formula	system	theory	remark	work function [eV]
ZrSnP2Cl2	freestanding sheet, at the lattice parameters of ZrTiP2Cl2	r²SCAN	doubtful	4.65
NbW3Se8	freestanding sheet	RPBE	-	5.15
GeSc2Te4	freestanding sheet	PW91	doubtful	4.88
SnZrSe2Te2	sheet	LDA	doubtful	5.49
ReMoO6	freestanding sheet, at the lattice parameters of WMoO6	LDA	doubtful	6.41
CoPdBr4	freestanding sheet, at the lattice parameters of CoNiBr4	optB86b-vdW	-	5.46
carbon	freestanding sheet, biaxial in-plane strain ε = +3%	rSCAN	doubtful	4.58
ZrPbPBr	freestanding sheet	HSE	doubtful: this k-mesh is coarse for a metal	4.28
MoReTe4	sheet	r²SCAN	-	4.48
WHfS3Se	freestanding sheet, at the lattice parameters of WMoS3Se	LDA	doubtful	6.08
AsTaSe4	freestanding sheet	GGA-PBEsol	doubtful	5.26
TiSnS2Se2	freestanding sheet	GGA-PBEsol	-	5.92